We ran MACE-MPA-0 (machine-learned potential) on monoclinic V<sub>3</sub>Fe<sub>2</sub> [C2/m, no. 12] and found that its isotropic shear modulus μ (Hill approximation) is 68.48 GPa, its VRH Young's modulus is 183.7 GPa, its highest Γ-point phonon frequency of the simulation cell is 223.8 cm-1, its Hill-averaged Poisson ratio is 0.342, its longitudinal sound velocity v<sub>l</sub> (polycrystalline) is 6.263 km s⁻¹ and its polycrystalline transverse sound velocity is 3.073 km s⁻¹. We ran MACE-MPA-0 (machine-learned potential) on tetragonal Ir<sub>2</sub>RhCo<sub>4</sub>Ni [P4/mmm, no. 123] and found that its isotropic shear modulus μ (Hill approximation) is 135.5 GPa, its VRH Young's modulus is 342.4 GPa, its C11 is 377.2 GPa, its C12 is 166.2 GPa, its C13 is 179.9 GPa and its C33 is 368.6 GPa. We ran MACE-MPA-0 (machine-learned potential) on monoclinic SrCr<sub>2</sub>O<sub>5</sub> [P2<sub>1</sub>/m, no. 11] (at the lattice parameters of SrV<sub>2</sub>O<sub>5</sub>) and found that its isotropic shear modulus μ (Hill approximation) is 17.61 GPa, its VRH Young's modulus is 43.85 GPa, its Hill-averaged Poisson ratio is 0.245, its longitudinal sound velocity v<sub>l</sub> (polycrystalline) is 3.648 km s⁻¹, its polycrystalline transverse sound velocity is 2.121 km s⁻¹ and its Debye temperature (elastic) is 288.0 K. We ran PET-OMat-S (machine-learned potential) on Ba2TaPt4Si3 [P-4m2] and found that its isotropic shear modulus μ (Hill approximation) is 32.74 GPa, its VRH Young's modulus is 87.82 GPa, its C11 is 151.3 GPa, its C12 is 55.05 GPa, its C13 is 78.41 GPa and its C33 is 107.5 GPa.